DFT results

B2 PdCu, Ir at the Cu position (Ir(Cu)), 1 in 16 by DFT-PBEsol -> DOS near EF (about ±0.4 eV) 0.900 states/eV per atom
cubic NbRu2Al intermetallic (space group Fm-3m), Ca at the Nb position (Ca(Nb)), 1 in 8 by r²SCAN+SOC -> DOS near EF (about ±0.4 eV) 0.478 states/eV per atom